DFT results

DFT (r2SCAN) run on γ-ZrH (space group P42/mmc) finished: formation energy = -0.49 eV atom⁻¹
DFT (r2SCAN) run on RbHgF3 (space group No. 123) finished: formation energy = -2.17 eV atom⁻¹
r2SCAN+U run on FeVO3 (space group Pna21) finished: formation energy = -2.03 eV atom⁻¹
r2SCANh run on Zn3GaAlSe6 (space group No. 146) finished: formation energy = -0.89 eV atom⁻¹
r2SCAN+U run on FeGe2AsO8 (space group No. 65) finished: formation energy = -1.69 eV atom⁻¹
DFT-PBE run on CsNbI3 (space group No. 194) finished: formation energy = -0.80 eV atom⁻¹
DFT-PBE run on LiGaSi (space group F-43m) finished: formation energy = -0.20 eV atom⁻¹
DFT (r2SCAN) run on HfAg2Cd (space group No. 225) finished: formation energy = -0.01 eV atom⁻¹
r2SCAN+rVV10 run on Cu2Mn3Te4 (space group I-42m) finished: formation energy = -0.35 eV atom⁻¹
DFT-PBEsol run on LiMn2P2 (space group No. 139) finished: formation energy = -0.59 eV atom⁻¹
DFT-PBE run on Sc3Mg (space group No. 221) finished: formation energy = 0.04 eV atom⁻¹
rev-vdW-DF2 run on SmHoIn2O6 (space group No. 38) finished: formation energy = -2.67 eV atom⁻¹
DFT (r2SCAN) run on Y12Co3Ni4 (space group R3) finished: formation energy = -0.12 eV atom⁻¹
r2SCAN+rVV10 run on CsRbPaF7 (space group No. 67) finished: formation energy = -3.74 eV atom⁻¹
DFT (r2SCAN) run on RbSrTiNbO6 (space group Cm) finished: formation energy = -3.06 eV atom⁻¹
hybrid DFT (HSE06) run on La3LuZn3Ta2O14 (space group No. 150) finished: formation energy = -2.77 eV atom⁻¹
r2SCAN+U run on Ra2TiTcO6 (space group No. 38) finished: formation energy = -2.84 eV atom⁻¹
DFT-PBE run on LuMgRhSn (space group F-43m) finished: formation energy = -0.51 eV atom⁻¹
DFT (r2SCAN) run on calcium perchlorate (Ca(ClO4)2) (space group No. 111) finished: formation energy = -0.65 eV atom⁻¹ [experiment: Ca(ClO4)2 (Pbca): formation enthalpy -176.09 kcal/mol (298 K)]
DFT (r2SCAN) run on Sr2GdAlO5 (space group No. 46) finished: formation energy = -3.33 eV atom⁻¹
r2SCAN+U run on Mn2Mo2O7F2 (space group No. 10) finished: formation energy = -2.15 eV atom⁻¹
r2SCAN+D4 run on NH4H2PO2 (space group No. 67) finished: formation energy = -0.86 eV atom⁻¹ [experiment: formation enthalpy -180 kcal/mol (298 K)]
DFT-PBE run on elemental selenium (Se) (space group No. 142) finished: formation energy = 0.04 eV atom⁻¹ [experiment: Se (amorphous): formation enthalpy 5 kJ/mol (relative to trigonal Se)]
DFT (r2SCAN) run on NaTa2S4 (space group No. 25) finished: formation energy = -1.38 eV atom⁻¹